First-principles data

With r2SCAN meta-GGA, we obtain for Si: the Si(001) surface with 1 Cl, 1 Ge and 3 Si added, structure 88eeab a ΔE vs. initial structure of -0.09 eV.